We ran r²SCAN+rVV10 on ordered Sn$_{0.25}$Ge$_{0.75}$Te (P3m1) and found that its ρ is 5.476 g/cm^3, its mean distance to the closest neighbouring atom is 2.774 Å, its length of lattice vector a is 8.004 Å, its c is 4.629 Å, its average distance between Ge and its 3 nearest neighbours is 2.756 Å and its average distance between Sn and its 3 nearest neighbours is 2.927 Å. Experimentally, unstrained Mg2GeO4 (spinel, Fd-3m) has a density of 4.38 g/cm³. When γ-magnesium orthogermanate (uniaxial strain ∥ [001]: +3.6%) is calculated with r2SCAN, the ρ is 4.323 g/cm^3, the mean distance to the closest neighbouring atom is 1.866 Å, the shortest center-to-vertex distance in the Mg coordination polyhedron is 2.050 Å, the largest Mg–ligand distance in the first coordination shell is 2.122 Å and the average transverse strain is -0.941 %. We ran r2SCAN on Ba$_6$GeO$_8$ (Fm$\bar{3}$m) and found that its ρ is 5.625 g/cm^3, its mean distance to the closest neighbouring atom is 2.363 Å, its length of lattice vector a is 10.66 Å and its mean Ba-site bond distance (CN = 6) is 2.715 Å. When GaAl$_2$B$_2$N$_5$ (R3m) is calculated with r2SCAN, the ρ is 4.061 g/cm^3, the mean distance to the closest neighbouring atom is 1.699 Å, the length of lattice vector a is 2.921 Å, the c is 35.75 Å and the average distance from the N site to its first coordination shell is 1.779 Å. When sodium hexafluorohafnate (P$\bar{6}$2m) is calculated with r2SCAN, the ρ is 5.632 g/cm^3, the mean distance to the closest neighbouring atom is 2.156 Å, the length of lattice vector a is 5.817 Å, the c is 3.405 Å and the mean Hf-site bond distance (CN = 9) is 2.158 Å. We ran r2SCAN on W$_3$TaSi$_8$ (P4/mmm) and found that its ρ is 9.692 g/cm^3, its mean distance to the closest neighbouring atom is 2.608 Å, its length of lattice vector a is 3.222 Å, its c is 15.80 Å and its mean Ta-site bond distance (CN = 10) is 2.661 Å. When In$_4$LaY (F$\bar{4}$3m) is calculated with r2SCAN, the ρ is 7.244 g/cm^3, the mean distance to the closest neighbouring atom is 3.203 Å, the length of lattice vector a is 8.573 Å and the mean In-site bond distance (CN = 6) is 3.031 Å. When ZrAuCu$_2$ (Pmm2) is calculated with r2SCAN, the ρ is 11.00 g/cm^3, the mean distance to the closest neighbouring atom is 2.635 Å, the length of lattice vector a is 2.942 Å, the unit-cell edge length b is 3.311 Å, the c is 6.435 Å and the mean Cu-site bond distance (CN = 12) is 2.758 Å. When SbInO3 (Pnma) is calculated with r2SCAN, the ρ is 7.017 g/cm^3, the mean distance to the closest neighbouring atom is 2.055 Å, the length of lattice vector a is 6.158 Å, the unit-cell edge length b is 8.007 Å, the c is 5.464 Å and the average distance between Sb and its 3 nearest neighbours is 2.032 Å. When NbMo$_2$VSi$_4$ (Pmm2) is calculated with r2SCAN, the ρ is 6.337 g/cm^3, the mean distance to the closest neighbouring atom is 2.524 Å, the length of lattice vector a is 3.167 Å, the unit-cell edge length b is 7.439 Å, the c is 4.984 Å and the mean Nb-site bond distance (CN = 12) is 2.811 Å. When LuH$_2$Cl (R$\bar{3}$m) is calculated with r²SCAN+D3(BJ), the ρ is 6.638 g/cm^3, the mean distance to the closest neighbouring atom is 2.242 Å, the length of lattice vector a is 3.569 Å, the c is 28.90 Å and the mean Cl-site bond distance (CN = 7) is 2.768 Å. When InAl$_3$Sb$_2$As$_2$ (Amm2) is calculated with r2SCAN, the ρ is 4.468 g/cm^3, the mean distance to the closest neighbouring atom is 2.563 Å, the length of lattice vector a is 4.247 Å, the unit-cell edge length b is 8.544 Å, the c is 12.07 Å and the mean Al-site bond distance (CN = 4) is 2.584 Å. When LaBi$_4$AgS$_8$ (R3m) is calculated with r2SCAN, the ρ is 5.470 g/cm^3, the mean distance to the closest neighbouring atom is 2.661 Å, the length of lattice vector a is 8.146 Å, the c is 21.23 Å and the average distance from the Bi site to its first coordination shell is 2.808 Å. We ran r2SCAN on Zn$_4$Ag$_4$Ge (I4/mmm) and found that its ρ is 8.832 g/cm^3, its mean distance to the closest neighbouring atom is 2.757 Å, its length of lattice vector a is 8.496 Å, its c is 3.989 Å and its mean Zn-site bond distance (CN = 12) is 2.810 Å. When Mg$_2$NiAu (Fm$\bar{3}$m) is calculated with r2SCAN, the ρ is 8.108 g/cm^3, the mean distance to the closest neighbouring atom is 2.725 Å, the length of lattice vector a is 6.293 Å and the mean Au-site bond distance (CN = 8) is 2.725 Å. When TiMn$_3$Au$_8$ (Immm) is calculated with r2SCAN, the ρ is 14.71 g/cm^3, the mean distance to the closest neighbouring atom is 2.775 Å, the length of lattice vector a is 4.815 Å, the unit-cell edge length b is 8.695 Å, the c is 9.644 Å and the average distance between Mn and its 10 nearest neighbours is 2.822 Å.